Compound, Symmetry, Case, Method, Remark, Result
NbZr3N4, Pm-3m, -, r2SCAN meta-GGA, -, formation energy from the elements -1.72 eV per atom
chalcopyrite AlAgS2, -, -, an optimally tuned hybrid (PBE-based), -, tuned short-range Hartree–Fock exchange fraction 32.1 %; ⟨r²⟩ − ⟨r⟩² of the Wannier function used for tuning 2.02 Å²
Y2SrO4, Pnma, (1 0 0) slab, r2SCAN meta-GGA, -, γ_surf 1.17 J/m2
RuMnAs2, P2_1/m, (1 0 -1) slab, r2SCAN meta-GGA, "on (10−1), O next to Mn, H to As", r²SCAN barrier height ΔE‡ for dissociating adsorbed H2O 0.69 eV; H2O dissociation TS energy (r2SCAN) -0.039 eV
Pt2Sr, Fd-3m, (3 1 1) slab, r2SCAN meta-GGA, -, γ_surf 1.20 J/m2
Sn2Sr6O, P2_1/c, -, r²SCAN+rVV10, -, magnetic moment 0.00 Bohr magnetons per atom
Pt3V2, I4/mmm, (0 0 1) slab, r2SCAN meta-GGA, -, γ_surf 1.45 J/m2
In9Cu11, P2/m, -, r2SCAN meta-GGA, -, magnetic moment 0.00 Bohr magnetons per atom
PtNb15C8, Cm, single platinum impurity atom, r2SCAN meta-GGA, -, enthalpy of solution of the dopant 1.21 eV; enthalpy of solution of the dopant at saturation 2.38 eV; volume change per dopant atom -3.3 Å3; dopant–vacancy binding energy 1.52 eV
IrCaGe2, Immm, -, r2SCAN meta-GGA, -, formation energy from the elements -0.65 eV per atom
Sc3Cu2Ga, P-3m1, (11-20) surface, r2SCAN meta-GGA, -, non-dissociative H2O adsorption energy with the r2SCAN functional -1.15 eV
MgCoGa, Imma, (011) surface, RPBE, -, energy of hydrogen adsorption with the revised Perdew–Burke–Ernzerhof (RPBE) functional -0.25 eV